Computed values

A neutral missing Ge atom (v_{Ge}) in orthorhombic ordered Sn0.5Ge0.5O2 (Cmmm) (24-atom supercell) was studied in optB86b-vdW, where its net spin moment of the cell equals 3.984 μB and its largest spin moment on one atom equals 0.473 μB.

Within DFT (PBE), a neutral Sb antisite on the Se site (Sb_{Se}) in a sheet of Sb2SeTe2 (35-atom supercell) (remark: doubtful: the moment doesn't fit the electron count, so bands are partly filled on this k-mesh) is found to have a net spin moment of the cell of 0.709 μB and a largest spin moment on one atom of 0.035 μB.

Within DFT (PBEsol), a neutral missing K atom (v_{K}) in tetragonal potassium tetrachloroplatinate(II) (P4/mmm) (28-atom supercell) is found to have a net spin moment of the cell of 1 μB and a largest spin moment on one atom of 0.122 μB.

Within PBE0, substitutional Te on the Sb site (Te_{Sb}) in hexagonal CsHgSb (P63/mmc) (sublattice concentration 1/8) (remark: doubtful) is found to have a net spin moment of the cell of 1 μB.

Substitutional Sb on the S site (Sb_{S}) (site 2 of 3) in trigonal CdS3Se3Zn5 (P3m1) (sublattice concentration 1/9) was studied in DFT (PBEsol) (remark: doubtful: the moment doesn't fit the electron count, so bands are partly filled on this k-mesh), where its net spin moment of the cell equals 0.556 μB and its largest spin moment on one atom equals 0.103 μB.

Within DFT (PBEsol), a neutral missing Cd atom (v_{Cd}) in rhombohedral ordered Cd0.5Zn0.5Se0.5Te0.5 (R3m) (28-atom supercell) (remark: doubtful) is found to have a net spin moment of the cell of 0.004 μB.

Within DFT (PBE), substitutional Ga on the Si site (Ga_{Si}) (site 1 of 3) in trigonal C2SiZr (P3m1) (x_Ga = 16.7%) (remark: doubtful) is found to have a net spin moment of the cell of 0.095 μB and a largest spin moment on one atom of 0.022 μB.

Within optB88-vdW, substitutional Nb on the Zr site (Nb_{Zr}) in tetragonal ordered SrZr0.5Ti0.5O3 (I4/m) (sublattice concentration 1/4) (remark: doubtful) is found to have a net spin moment of the cell of 0.255 μB and a largest spin moment on one atom of 0.050 μB.

As substituting for Se in rock-salt CaSe (Fm-3m) (1 in 16) was studied in PBE+D3(BJ) (remark: doubtful: the moment doesn't fit the electron count, so bands are partly filled on this k-mesh), where its net spin moment of the cell equals 0.863 μB and its largest spin moment on one atom equals 0.580 μB.

Within DFT-LDA, substitutional Si on the Sb site (Si_{Sb}) (next to 6 Se) in a sheet of Sb2Se2Te (doped with 7.14% silicon, biaxially strained in-plane by -1.6%) (remark: doubtful: the moment doesn't fit the electron count, so bands are partly filled on this k-mesh) is found to have a net spin moment of the cell of 0.553 μB and a largest spin moment on one atom of 0.075 μB.

Within PBE+D3(BJ), a neutral Ti vacancy in alpha-TiCl3 (R-3) (32-atom cell) is found to have a net spin moment of the cell of 4 μB and a largest spin moment on one atom of 0.817 μB.

Within rev-vdW-DF2, substitutional In on the Sn site (In_{Sn}) in trigonal HfS2Se2Sn (P3m1) (sublattice concentration 1/4) (remark: doubtful: the moment doesn't fit the electron count, so bands are partly filled on this k-mesh) is found to have a net spin moment of the cell of 0.779 μB and a largest spin moment on one atom of 0.080 μB.

Substitutional Sb on the Sn site (Sb_{Sn}) in tetragonal tin(II) fluoride (sublattice concentration 1/8) was studied in DFT-LDA, where its net spin moment of the cell equals 1 μB and its largest spin moment on one atom equals 0.820 μB.

A neutral missing N atom (v_{N}) (site 1 of 8) in monoclinic GeN4Si2 (Pm) (28-atom supercell) was studied in DFT (PBEsol) (remark: doubtful: the moment doesn't fit the electron count, so bands are partly filled on this k-mesh), where its net spin moment of the cell equals 0.874 μB and its largest spin moment on one atom equals 0.178 μB.

A neutral missing Y atom (v_{Y}) in trigonal Ga2N3Y (P3m1) (24-atom supercell) was studied in DFT (r2SCAN), where its net spin moment of the cell equals 1 μB and its largest spin moment on one atom equals 0.209 μB.

Within rSCAN, substitutional In on the Si site (In_{Si}) (site 5 of 7) in trigonal ordered Sn0.125Si0.875C (P3m1) (x_In = 14.3%) (remark: doubtful) is found to have a net spin moment of the cell of 0.295 μB and a largest spin moment on one atom of 0.158 μB.

P substituting for S (next to 1 Cd and 3 Hg) in CdHgSTe (P3m1) (1 in 8) was studied in DFT (PBEsol) (remark: doubtful: the moment doesn't fit the electron count, so bands are partly filled on this k-mesh), where its net spin moment of the cell equals 0.509 μB and its largest spin moment on one atom equals 0.051 μB.

Within SCAN, a neutral missing Ag atom (v_{Ag}) in chalcopyrite silver thiogallate (I-42d) (32-atom supercell) (remark: doubtful: the moment doesn't fit the electron count, so bands are partly filled on this k-mesh) is found to have a net spin moment of the cell of 0.886 μB and a largest spin moment on one atom of 0.048 μB.

Substitutional Au on the Mg site (Au_{Mg}) (6-fold site) in hexagonal Mg2O8Sn3 (P63mc) (sublattice concentration 1/4) was studied in DFT (r2SCAN), where its net spin moment of the cell equals 0.998 μB and its largest spin moment on one atom equals 0.554 μB.

Within DFT (PBEsol), substitutional P on the O site (P_{O}) (site 1 of 2) in rhombohedral ordered In1.5Ga0.5O3 (R3) (x_P = 8.33%) is found to have a net spin moment of the cell of 0.982 μB and a largest spin moment on one atom of 0.332 μB.

Substitutional Co on the Pt site (Co_{Pt}) (4-fold site) in rhombohedral LiPt2S3 (R-3m) (x_Co = 12.5%) was studied in AM05, where its net spin moment of the cell equals 1 μB and its largest spin moment on one atom equals 0.938 μB.

Within PBE+D3(BJ), a neutral missing Mg atom (v_{Mg}) (next to 4 Te) in monoclinic ordered Mg0.4Zn0.6Se0.2Te0.8 (Cm) (30-atom supercell) (remark: doubtful) is found to have a net spin moment of the cell of 0.238 μB and a largest spin moment on one atom of 0.038 μB.

A neutral Co vacancy in Co3Sn2S2 (R-3m) (28-atom cell) was studied in vdW-DF-cx (remark: doubtful: the moment doesn't fit the electron count, so bands are partly filled on this k-mesh), where its net spin moment of the cell equals 0.842 μB and its largest spin moment on one atom equals 0.140 μB.

Within DFT (PBE), substitutional O on the N site (O_{N}) (next to 6 Al) in cubic ordered Sc0.25Al0.75N (Pm-3m) (x_O = 6.25%) (remark: doubtful: the moment doesn't fit the electron count, so bands are partly filled on this k-mesh) is found to have a net spin moment of the cell of 0.518 μB and a largest spin moment on one atom of 0.046 μB.